DFT results

rMS-RPBEl predicts that the (010) facet of GaAlSSe₂ (Cc) (23.0 Å film) (remark: doubtful: it includes the strain energy of another functional's geometry) has a surface energy σ of 0.23 J m⁻².